Calculated properties

DFT-r2SCAN run on cubic silver (Ag) (Fm-3m), point defect F_i, F at its preferred site, with 6 Ag in its coordination shell finished: d_min(F-Ag) = 2.33 Å, separation of the fluorine atom from the closest ideal F-neighboring silver lattice site = 2.05 Å